Computed values

[r2SCAN] Sr₃(CN₂)F₄ [Cmmm, No. 65]: net magnetic moment μ = 0.0 μ_B/atom
[r2SCAN] magnesium bromide (MgBr₂) [P3̄m1, No. 164]: optical dielectric constant calculated with r2SCAN = 3.22
[r2SCAN] tin tungsten oxide Sn₂WO₅ [P2₁2₁2₁, No. 19], spin-unpolarized: calculated minimum vertical gap between the valence and conduction bands = 2.00 eV
[HSE06] BaIBr₂ [C2/m, No. 12]: calculated bandgap energy = 2.7 eV